DFT results

compound & functional & remark & result \\
\hline
amorphous ZrO$_{2}$–largely disordered BaMo interface & r2SCAN with HSE06 band edges & a learned potential made the glass; doubtful & φ$_{Bp}$ 4.367 eV \\
Pt3Mo on amorphous Al2O3 & r2SCAN with HSE06 band edges & a learned potential made the glass; doubtful & φ$_{Bp}$ 3.399 eV \\
GaN–amorphous Si$_{0.9}$Lu$_{0.1}$O$_{1.95}$ interface & r2SCAN with hybrid band edges & a learned potential made the glass & hole barrier from GaN into Si$_{0.9}$Lu$_{0.1}$O$_{1.95}$ 1.942 eV \\
amorphous HfO$_{2}$–Co$_{3}$Si interface & r2SCAN with HSE06 band edges & a learned potential made the glass; doubtful & φ$_{Bp}$ 3.519 eV \\
amorphous Al$_{2}$O$_{3}$–crystalline CdNb interface & r2SCAN with HSE06 band edges & a learned potential made the glass; doubtful & φ$_{Bp}$ 4.485 eV \\
crystalline TaWN2 on amorphous ZrO2 with 7 O/nm² between them & r2SCAN with HSE06 band edges & a learned potential made the glass; doubtful & φ$_{Bp}$ 3.189 eV \\
GaN–amorphous Y$_{0.8}$Ga$_{0.2}$O$_{1.5}$ interface & r2SCAN with hybrid band edges & a learned potential made the glass & hole barrier from GaN into Y$_{0.8}$Ga$_{0.2}$O$_{1.5}$ 1.163 eV \\
amorphous HfO$_{2}$–crystalline Ta$_{3}$MoC$_{4}$ interface & r2SCAN with HSE06 band edges & a learned potential made the glass; doubtful & φ$_{Bp}$ 3.853 eV \\
amorphous HfSiO$_{4}$–Hf$_{3}$W interface & r2SCAN with HSE06 band edges & a learned potential made the glass; doubtful & φ$_{Bp}$ 4.903 eV \\
GaN–amorphous Hf$_{0.9}$La$_{0.1}$O$_{1.95}$ interface & r2SCAN with hybrid band edges & a learned potential made the glass & hole barrier from GaN into Hf$_{0.9}$La$_{0.1}$O$_{1.95}$ 1.165 eV \\
amorphous Al$_{2}$O$_{3}$–MnTi interface & r2SCAN with HSE06 band edges & a learned potential made the glass; doubtful & φ$_{Bp}$ 4.748 eV \\
amorphous SiO$_{2}$–Ni$_{3}$Au interface & r2SCAN with HSE06 band edges & a learned potential made the glass; doubtful & φ$_{Bp}$ 4.706 eV \\